DFT results

r²SCAN predicts that an In atom (bonded to 5 O at 2.02 to 2.31 Å) in amorphous InGaZnO₄ quenched at 270 K/ps (defect-free quenched configuration #7) (remark: such values missed their lab check, which had only other elements; a learned potential made the glass) has a quadrupole coupling C_Q of ¹¹⁵In of -275 MHz and a field-gradient asymmetry η of 0.41.